Simulation summary

Calculations on MnP2O6 (I-42m) with DFT-PBE yield a maximum atomic magnetic moment μ_max of 3.99 μB, a μ0M of 0.00 T and a magnetic energy difference ΔE = E_other − EFM (lowest-energy other order) of -4 meV per magnetic atom.

Calculations on Co2 P2 Sr1 (I4/mmm) with DFT-PBEsol (remark: the magnetic order is undecided) yield a maximum atomic magnetic moment μ_max of 0.33 μB, a μ0M of 0.10 T, a magnitude of the spin polarisation of the Fermi-level density of states of 33 % and a magnetic energy difference ΔE = E_other − EFM (lowest-energy other order) of 1 meV per magnetic atom.

Calculations on PbMnO3 (P2/c) with r2SCAN+rVV10 (remark: the magnetic order is undecided) yield a maximum atomic magnetic moment μ_max of 2.51 μB, a μ0M of 0.49 T, a magnitude of the spin polarisation of the Fermi-level density of states of 51 % and a magnetic energy difference ΔE = E_other − EFM (lowest-energy other order) of 0.0 meV per magnetic atom.

Calculations on N4 Sc3 U1 (I4/mmm) with DFT-r2SCAN yield a maximum atomic magnetic moment μ_max of 0.94 μB, a μ0M of 0.00 T, a magnitude of the spin polarisation of the Fermi-level density of states of 0.0 % and a magnetic energy difference ΔE = E_other − EFM (lowest-energy other order) of -26 meV per magnetic atom.

Calculations on Fe3 O6 V1 (C2/m) with r2SCAN+U yield a maximum atomic magnetic moment μ_max of 3.88 μB and a μ0M of 0.00 T.

Calculations on B2 Cr1 F8 Hg1 (P1̄) with r2SCAN+rVV10 yield a maximum atomic magnetic moment μ_max of 2.91 μB, a μ0M of 0.00 T and a magnetic energy difference ΔE = E_other − EFM (lowest-energy other order) of -130 meV per magnetic atom.

With r2SCAN+U+rVV10, we obtain for Cl6 Fe1 K3 Na1 (C2) a maximum atomic magnetic moment μ_max of 3.50 μB, a μ0M of 0.00 T and a magnetic energy difference ΔE = E_other − EFM (lowest-energy other order) of -10 meV per magnetic atom.

Calculations on zircon-type europium(III) vanadate with DFT-r2SCAN (remark: the magnetic order is undecided) yield a maximum atomic magnetic moment μ_max of 5.93 μB, a μ0M of 0.84 T and a magnetic energy difference ΔE = E_other − EFM (lowest-energy other order) of 0.0 meV per magnetic atom.

Calculations on B2 Fe1 O6 Ti1 (P3̄) with r2SCAN+U yield a maximum atomic magnetic moment μ_max of 3.55 μB, a μ0M of 0.00 T and a magnetic energy difference ΔE = E_other − EFM (lowest-energy other order) of -6 meV per magnetic atom.

Calculations on Al4 Fe8 Th1 (I4/mmm) with DFT-r2SCAN yield a maximum atomic magnetic moment μ_max of 2.75 μB, a μ0M of 1.20 T, a magnitude of the spin polarisation of the Fermi-level density of states of 8 % and a magnetic energy difference ΔE = E_other − EFM (lowest-energy other order) of 189 meV per magnetic atom.

Calculations on F13 Fe4 (P4/mmm) with r2SCAN+U yield a maximum atomic magnetic moment μ_max of 4.08 μB, a μ0M of 0.00 T and a magnetic energy difference ΔE = E_other − EFM (lowest-energy other order) of -160 meV per magnetic atom.

Calculations on Ge1 V1 Zr1 (I4/mmm) with DFT-r2SCAN yield a maximum atomic magnetic moment μ_max of 1.26 μB, a μ0M of 0.00 T, a magnitude of the spin polarisation of the Fermi-level density of states of 0.0 % and a magnetic energy difference ΔE = E_other − EFM (lowest-energy other order) of -48 meV per magnetic atom.

Calculations on Na1 O2 Ti1 (I4₁/amd) with DFT-r2SCAN yield a maximum atomic magnetic moment μ_max of 0.66 μB and a μ0M of 0.00 T.

With DFT-HSE06, we obtain for Ac2 Fe1 Mn1 O6 (P1̄) a maximum atomic magnetic moment μ_max of 3.96 μB, a μ0M of 0.00 T and a magnetic energy difference ΔE = E_other − EFM (lowest-energy other order) of -245 meV per magnetic atom.

Calculations on SrEuPt2P2 (P-3m1) with DFT-r2SCAN yield a maximum atomic magnetic moment μ_max of 6.65 μB, a μ0M of 0.59 T, a magnitude of the spin polarisation of the Fermi-level density of states of 64 % and a magnetic energy difference ΔE = E_other − EFM (lowest-energy other order) of 1 meV per magnetic atom.

With r2SCAN+U+rVV10, we obtain for K2CuMnBr6 (P4/mbm) a maximum atomic magnetic moment μ_max of 4.45 μB, a μ0M of 0.18 T, a magnitude of the spin polarisation of the Fermi-level density of states of 66 % and a magnetic energy difference ΔE = E_other − EFM (lowest-energy other order) of 21.2 meV per magnetic atom.

With r2SCAN+U, we obtain for F4 Mn1 Rb1 (C2/m) a maximum atomic magnetic moment μ_max of 3.29 μB, a μ0M of 0.49 T and a magnetic energy difference ΔE = E_other − EFM (lowest-energy other order) of 0.0 meV per magnetic atom. When F4 Mn1 Rb1 (P21/c) is measured, the ordered moment is 2.47 μB (for Mn, low temperature, neutron diffraction).

With DFT-r2SCAN, we obtain for Ca1 Co1 Ni2 O6 (C2/m) a maximum atomic magnetic moment μ_max of 1.59 μB, a μ0M of 0.00 T and a magnetic energy difference ΔE = E_other − EFM (lowest-energy other order) of -7 meV per magnetic atom.

Calculations on As4 Mn3 Ni5 (Pm) with DFT-r2SCAN yield a maximum atomic magnetic moment μ_max of 3.79 μB, a μ0M of 0.00 T, a magnitude of the spin polarisation of the Fermi-level density of states of 0.0 % and a magnetic energy difference ΔE = E_other − EFM (lowest-energy other order) of -12 meV per magnetic atom.

With DFT-PBE, we obtain for Al1 Cs3 Eu1 Te4 (C2) a maximum atomic magnetic moment μ_max of 6.86 μB, a μ0M of 0.17 T and a magnetic energy difference ΔE = E_other − EFM (lowest-energy other order) of 0.0 meV per magnetic atom.

Calculations on O6 Si2 V1 (P4₂/mnm) with DFT-PBE yield a maximum atomic magnetic moment μ_max of 0.79 μB, a μ0M of 0.00 T and a magnetic energy difference ΔE = E_other − EFM (lowest-energy other order) of -10 meV per magnetic atom.

Calculations on chromium(I) hydride (P6₃/mmc) with DFT-r2SCAN yield a maximum atomic magnetic moment μ_max of 2.34 μB, a μ0M of 0.00 T, a magnitude of the spin polarisation of the Fermi-level density of states of 0.0 % and a magnetic energy difference ΔE = E_other − EFM (lowest-energy other order) of -186 meV per magnetic atom.

With r2SCAN+U, we obtain for As1 Cr2 Li1 O6 (R3) a maximum atomic magnetic moment μ_max of 2.39 μB, a μ0M of 0.00 T and a magnetic energy difference ΔE = E_other − EFM (lowest-energy other order) of -56 meV per magnetic atom.

With DFT-r2SCAN, we obtain for Li2FeS2 (Pc) a maximum atomic magnetic moment μ_max of 3.24 μB and a μ0M of 0.00 T.

Calculations on Co1 K1 Mn2 O6 (C2/m) with r2SCAN+U yield a maximum atomic magnetic moment μ_max of 2.66 μB, a μ0M of 0.52 T and a magnetic energy difference ΔE = E_other − EFM (lowest-energy other order) of 0.0 meV per magnetic atom.

With DFT-r2SCAN, we obtain for O6 U1 Zr2 (P4₂/nmc) (remark: the magnetic order is undecided) a maximum atomic magnetic moment μ_max of 1.63 μB, a μ0M of 0.00 T, a magnitude of the spin polarisation of the Fermi-level density of states of 0.0 % and a magnetic energy difference ΔE = E_other − EFM (lowest-energy other order) of 0.0 meV per magnetic atom.

With r2SCAN+U, we obtain for CrF3 (Fddd) a maximum atomic magnetic moment μ_max of 2.40 μB, a μ0M of 0.00 T and a magnetic energy difference ΔE = E_other − EFM (lowest-energy other order) of -22 meV per magnetic atom. When CrF3 (R-3c) is measured, the ordered moment is 3 μB (for Cr, 4.2 K).

With r2SCAN+U, we obtain for Ac2 Ni1 O6 Tc1 (P2₁/c) a maximum atomic magnetic moment μ_max of 1.70 μB, a μ0M of 0.00 T and a magnetic energy difference ΔE = E_other − EFM (lowest-energy other order) of -1.4 meV per magnetic atom.

Calculations on Cr1 Cs4 Pt1 Se4 (Pmmn) with DFT-PBE yield a maximum atomic magnetic moment μ_max of 3.38 μB, a μ0M of 0.00 T and a magnetic energy difference ΔE = E_other − EFM (lowest-energy other order) of -9.9 meV per magnetic atom.

Calculations on K2 La2 Se5 U1 (R3̄m) with DFT-r2SCAN (remark: the magnetic order is undecided) yield a maximum atomic magnetic moment μ_max of 2.68 μB, a μ0M of 0.11 T, a magnitude of the spin polarisation of the Fermi-level density of states of 19 % and a magnetic energy difference ΔE = E_other − EFM (lowest-energy other order) of 0.0 meV per magnetic atom.

With DFT-r2SCAN, we obtain for Y₃Cm₂P₄ (R3̄m) a maximum atomic magnetic moment μ_max of 6.84 μB, a μ0M of 0.00 T, a magnitude of the spin polarisation of the Fermi-level density of states of 0.0 % and a magnetic energy difference ΔE = E_other − EFM (lowest-energy other order) of -21 meV per magnetic atom.

Calculations on Fe4 O5 (Cmcm) with PBE+U yield a maximum atomic magnetic moment μ_max of 3.82 μB, a μ0M of 0.25 T and a magnetic energy difference ΔE = E_other − EFM (lowest-energy other order) of -115 meV per magnetic atom.